VLiBr4 in P2/m, all spins aligned parallel / DFT (LDA) / magnetization M 0.3 Bohr magnetons per atom